Simulation summary

PBEsol+D3(BJ) gives orthorhombic In4NAs3 in Pmm2, no. 25 a density of states within about 0.2 eV of the Fermi energy of 0.047 states/eV per atom. DFT-PBEsol predicts that orthorhombic PtFeMnTi in Pmmm, no. 47 (under uniaxial strain of -1.2% in the [001] direction) has a V/N of 13.2 A^3/atom. DFT-r2SCAN predicts that orthorhombic VNbTi2Si4 in Pmmm, no. 47 (under biaxial strain of -3% in the (010) plane) has a density of states within about 0.2 eV of the Fermi energy of 0.426 states/eV per atom and a direction-averaged in-plane stress σip (positive for tension) of -12.83 GPa. DFT-r2SCAN gives Ba3SrNb2O9 in P-3m1 (+2.4% uniaxial strain along [11-20]) an average transverse strain of -0.819 %. DFT-r2SCAN predicts that orthorhombic Al4CO4 in Cmc21, no. 36 (under uniaxial strain of +1.5% in the [001] direction, other dimensions fixed) has a strain-induced change in total energy of 1.727 meV/atom and a uniaxial stress σ (positive in tension) of 3.289 GPa. DFT-HSE06 predicts that trigonal Y4Sc3BN8 in P3m1, no. 156 has a calculated minimum direct energy gap of 1.216 eV. DFT-HSE06 predicts that rhombohedral AgAl5SeS7 in R3m, no. 160 has a formation energy from the elements of -1.05 eV per atom. PBEsol+DMFT gives orthorhombic PtTiGeSi in Pmn21, no. 31 a largest paramagnetic-state d-shell local moment at long times of 0.129 μB, a highest instantaneous on-site magnetic moment of the d electrons of 1.627 μB and a mass enhancement factor of 1.117.